Computed values

According to DFT (PBEsol), Fr₂Tl₂I₃Br (space group Pm) has an E_form of -1.20 eV atom⁻¹.

At the HSE06 hybrid DFT level, silver indium telluride (AgInTe₂) (space group I-42d) shows an E_form of -0.42 eV atom⁻¹. Measurements on AgInTe2 (I-42d) find a formation enthalpy of -123 kJ/mol.

According to r2SCAN+SOC, PtAl7 (space group Fm-3m) (remark: doubtful) has a mean density of states in a window of roughly ±0.2 eV centred on EF of 0.410 states/eV per atom.

According to MACE-MPA-0 (machine-learned potential), Sc₄In₂O (space group I4/mmm) has a volume of 20.4 Å3/atom.

At the r2SCAN meta-GGA level, Ca2La4CoNi3 (space group Cm) (-2% biaxial strain in the (001) plane) shows a maximum first-shell bond length around calcium of 3.646 Å and a strain component in the direction normal to (001) of 2.750 %.

According to DFT (PBEsol), Ti₃Co₂Cu (space group P4/mmm) (biaxial ε∥ = -3%, (001) plane) has a theoretical Eg of 0.00 eV.

According to PBEsol+D3(BJ), In₂Ga₂S₃Se (space group P3m1) has a bulk modulus B0 of 39 GPa.

At the r2SCAN meta-GGA level, sodium hydrogen sulfide (NaHS) (space group I4/m) (biaxial ε∥ = -2.4%, (001) plane) shows a length of lattice vector a of 7.131 Å, a length of lattice vector c of 7.844 Å, a density of 1.867 g/cm^3, a mean NN distance of 1.860 Å, a minimum first-shell distance around H of 1.357 Å and a maximum first-shell bond length around hydrogen of 1.357 Å. When unstrained NaHS (R-3m) is measured, the density is 1.79 g/cm³ (298 K).

According to DFT (PBEsol), MgCd₃ (space group Pm-3m) (using the MgIn₃ cell parameters) has a mean density of states in a window of roughly ±0.2 eV centred on EF of 0.413 states/eV per atom and an average Fermi velocity of 12.30 10⁵ m/s.

According to r2SCAN meta-GGA, BeCdZn2S4 (space group R3m) (remark: without LO-TO splitting) has a highest-frequency Γ mode without LO–TO splitting of 602 cm⁻¹.

According to rev-vdW-DF2, PdAlSn (space group F-43m) has a stiffness matrix element C44 of 32.28 GPa, an isotropic Poisson ratio (VRH) of 0.360, an aggregate compressional wave velocity VP of 4.371 km/s, a polycrystalline transverse sound velocity of 2.046 km/s and a Debye temperature derived from elastic moduli of 253.6 K.

At the HSE06 hybrid DFT level, Sr2HfO4 (space group Pbam) shows an E_form of -3.22 eV atom⁻¹.

At the PBEsol+DMFT level, Cs2AgRhH6 (space group P-3m1) shows a largest screened d-shell local moment in the paramagnetic phase of 0.048 μ_B and a largest instantaneous d-shell moment m_inst of 1.067 μ_B.

At the r2SCAN meta-GGA level, BeSiP₂ (space group Pna2₁) shows a hole effective mass mh* harmonically averaged over directions of 0.389 m0.

According to DFT (PBEsol), Ag2ZnSnS2Se2 (space group Fmm2) has an E_form of -0.34 eV atom⁻¹.

At the DFT-LDA level, Al4P2AsSb (space group R3m) (-1.5% biaxial strain in the (0001) plane) shows a volume of 22.1 Å3/atom.

According to DFT (PBEsol), ZnV₂Ga₄ (space group I4/mmm) has a lowest ω_opt(Γ) (< 0 if imaginary) of -50.09 cm⁻¹.

According to DFT (PBEsol), Zr₂TaN₃ (space group Immm) has an E_form of -1.65 eV atom⁻¹.

At the r2SCAN+D3(BJ)-ATM level, SrInAlSe4 (space group P4/nbm) shows an effective mass of electrons of 0.28 m0.

According to HSE06 hybrid DFT, Zn₂CdHgS₃Se (space group Pm) (biaxial ε∥ = +1.2%, (001) plane) has a theoretical Eg of 1.52 eV.

According to DFT (PBEsol), CsRbCu₄V₂S₈ (space group Pm) has a bulk modulus B0 of 25 GPa.

According to r2SCAN meta-GGA, barium zirconium sulfide (BaZrS₃) (space group Cmmm) has an E_form of -2.11 eV atom⁻¹.

According to Stillinger-Weber (force field), CdHgSTe (space group Cm) (sheared by +1.2% between the [010] and [001] axes) has an E_strain of 0.310 meV per atom and a shear stress τ of 0.272 GPa.

According to DFT (PBEsol), MgZn₃Si₂S₈ (space group R-3m) has an E_form of -0.68 eV atom⁻¹.

At the DFT (PBEsol) level, NbSi2C3 (space group Imm2) shows an E_form of 0.10 eV atom⁻¹.

At the DFT (PBEsol) level, γ-triphosphorus pentanitride (at p = 8 GPa) shows a lowest ω_opt(Γ) (< 0 if imaginary) of 268.6 cm⁻¹, an average lattice thermal conductivity at 300 K of 103.0 W/(m K) and an isotropic average of the lattice thermal conductivity tensor at 300 K in the absence of isotopic disorder of 103.3 W/(m K).

According to HSE06 hybrid DFT, Ag2ZnSiS4 (space group I-4) has a volume of 21.1 Å3/atom.

According to r2SCAN meta-GGA, Pt₂AlGaGe₂ (space group P-4m2) has a volume of 17.5 Å3/atom.

According to DFT (PBEsol), Be₂CuAlTe₄ (space group I-42m) has a stiffness matrix element C13 of 44.99 GPa, a stiffness matrix element C33 of 90.05 GPa, a stiffness matrix element C44 of 41.45 GPa, an isotropic Poisson ratio (VRH) of 0.272, an aggregate compressional wave velocity VP of 4.392 km/s and a polycrystalline transverse sound velocity of 2.459 km/s.

At the HSEsol level, YZn₂Al₃ (space group P6/mmm) shows a mean density of states in a window of roughly ±0.2 eV centred on EF of 0.336 states/eV per atom.

At the MACE-MPA-0 (machine-learned potential) level, RuNi₄Al₅ (space group P4/mmm) (remark: without LO-TO splitting) shows a highest-frequency Γ mode without LO–TO splitting of 354 cm⁻¹.

According to MS2, LaSnN (space group P4/nmm) has an E_form of -0.74 eV atom⁻¹.